Calculated properties

Formula, Space group, Case, Functional, V/N [Å³ per atom]
ordered TiSe0.5S0.5, "P-6m2, No. 187", superlattice with a 3 + 3 repeat, GGA-PBEsol, 15.4
Ti-W-Mo-Co compound TiWMoCo, "Imm2, No. 44", -, MACE-MPA-0 (machine-learned potential), 14.8